* amorphous InGaZnO4, In atom (neighbours O at 2.06, 2.06, 2.11 and 2.14 Å; nearest metal Ga at 3.02 Å; 2.18 Å from the defect) at an O vacancy (charge +1; the missing O was bonded to 3 In; nearest metals In at 1.9 Å, In at 2.0 Å, In at 2.2 Å, Zn at 3.1 Å and In at 3.2 Å): r²SCAN (remark: not checked against measurements; a learned potential made the glass; it may ionize in a larger cell; this method's Ga and In couplings were 30 to 70% too small in two measured radicals; the isotropic part lacks core polarization; this form is never the stable one in HSE06) isotropic ¹¹⁵In hyperfine coupling 246 MHz, principal ¹¹⁵In hyperfine value (smallest in size) 237 MHz, principal ¹¹⁵In hyperfine value (middle in size) 239 MHz, principal ¹¹⁵In hyperfine value (largest in size) 261 MHz
* wurtzite GaN (space group P63mc), Fe on Ga's site, charge -1, spin 2, about Cs symmetry, nucleus: Ga with 4 N at 1.90 to 1.97 Å, 3.18 Å from the atom with the most spin: HSE quadrupole coupling eQVzz/h of ⁶⁹Ga -12.8 MHz, field-gradient asymmetry η 0.25, net spin on the atom (in its Voronoi cell) 0.006 electrons, net s spin on the atom (in its PAW sphere) 0.002 electrons, net p spin on the atom (in its PAW sphere) 0.003 electrons, net d spin on the atom (in its PAW sphere) 0.002 electrons
* gas-phase reaction SbH2(NiPr2) → SbH2 + NiPr2: PBE0-D3(BJ) (remark: not checked against measurements) bond dissociation enthalpy at 298 K 186.4 kJ/mol, reaction entropy at 298 K and 1 bar 177 J/(mol K)
* substitutional Ag at a site 4.4 Å below the Ir(111) surface: rev-vdW-DF2 (remark: this method missed its lab check on pure metals) substitution energy (Ag taken from solid Ag, Ir returned to solid Ir) 1.53 eV
* Pca2_1 HfO2 (011) slab in vacuum (8 cation layers), polar c axis, 1 NH substituting for O per face in a 37 Å² surface cell: r2SCAN+rVV10 (remark: not checked against measurements; it may have no barrier to the lower form; only metastable) spacing between cation layers 1 and 2 (counted from the polarization's positive face) 1.384 Å, spacing between cation layers 2 and 3 (counted from the polarization's positive face) 1.992 Å, spacing between cation layers 3 and 4 (counted from the polarization's positive face) 1.731 Å, spacing between cation layers 4 and 5 (counted from the polarization's positive face) 2.002 Å, spacing between cation layers 5 and 6 (counted from the polarization's positive face) 1.545 Å, spacing between cation layers 6 and 7 (counted from the polarization's positive face) 1.925 Å
* the reaction Mo(N(CH3)2)4* → Mo(CH3NCH2)(N(CH3)2)3* + H* on Mo(321): rev-vdW-DF2 (remark: this method puts whole depositions too far uphill) reaction energy (each species adsorbed separately) -0.79 eV
* amorphous TiO2 surface with an OH density of 4.1 nm⁻², tricarbonyl(trimethylenemethane)ruthenium adsorbed on a full inhibitor layer of trimethoxy(propyl)silane (bound by Si(nPr)(OMe)3 + H* → SiC5H13O2* + CH4O; 2.0 per nm²), lateral cell area: 1.46 nm²: transition-state theory on optB88-vdW//r2SCAN+rVV10 (remark: not checked against measurements; one patch of a glass that a learned potential made; with estimated vibrations) Arrhenius activation energy of molecular desorption (250 °C) 0.76 eV, log10 of the rate constant of molecular desorption in s⁻¹ (150 °C) 8.5, log10 of the rate constant of molecular desorption in s⁻¹ (250 °C) 10.2, log10 of the rate constant of molecular desorption in s⁻¹ (350 °C) 11.4
* rutile germanium oxide, Cu-on-Ge substitution (Cu_Ge), most stable geometry for each charge state: HSE (remark: not checked against measurements) transition level above valence band (-1/-2) 2.52 eV, pressure coefficient of the transition level's height above the valence band (-1/-2) 39 meV/GPa, pressure coefficient of the transition level's depth below the conduction band (-1/-2) 14 meV/GPa
* B2H6 adsorbed on Si(110), with one H on each top Si atom, coverage 0.80 per nm², intact: r2SCAN+rVV10 shortest nonbonded distance from adsorbate B to surface H 2.90 Å, largest change in B-H bond length on adsorption 0.002 Å
* gas-phase dissociative electron attachment e⁻ + Cu(OMe) → Cu + OCH3⁻: CCSD(T)//ωB97X-D3(BJ) (remark: not checked against measurements) thermochemical threshold energy at 0 K 1.12 eV
* CHCHCCHC* → CCHCCHC* + H* on Ni(111): harmonic transition-state theory on rev-vdW-DF2 (remark: this method missed its lab check on barriers) log10 of the forward rate constant in s⁻¹ (200 °C) 6.4, log10 of the forward rate constant in s⁻¹ (300 °C) 7.6, log10 of the forward rate constant in s⁻¹ (400 °C) 8.4, log10 of the backward rate constant in s⁻¹ (300 °C, per site at unit coverages) 8.0
* dissociative ionization of gaseous AlH(SiH3) into Al(SiH3) + H⁺ + 2 e⁻ by electron impact: CCSD(T)//ωB97X-D3(BJ) (remark: not checked against measurements) thermochemical threshold energy at 0 K 15.73 eV
* beta-silicon nitride (space group P63/m), interstitial O (O_i), overall spin moment 0 μB when the defect charge is 0, 1 μB when it is -1: DD-r2SCAN (remark: one charge is never the lowest (negative U)) transition level above valence band (0/-1) 2.91 eV, transition level below conduction band (0/-1) 4.04 eV
* the reaction SiF(CH3)2* → Si(CH3)2* + F* on Ru(0001): RPBE//rev-vdW-DF2 activation barrier from the adsorbed reactant 0.94 eV
* perovskite modification of KTaO3, (001) thin film, -3% in-plane biaxial strain, I4cm, pseudocubic setting with a ≤ b, single domain, clamped cell, 0 K: LDA (remark: the same calculation in r2SCAN+rVV10 missed its lab check; functionals give different space groups; the cell is polar, so this may be a frozen ferroelectric's response; the soft mode is very sensitive to the pseudopotentials) mean static permittivity 33.9, static permittivity normal to the film 25.0, static permittivity along a 38.4, static permittivity along b 38.4, static permittivity along c 25.0
* macedonite (lead titanium oxide), interstitial Cr (Cr_i): DD-RSH-CAM (remark: a lower state may be missing; less sure for a partly filled d or f shell; an unsure finite-size correction; this method missed its lab check) transition level above valence band (+6/+3) 0.33 eV, transition level below conduction band (+6/+3) 3.55 eV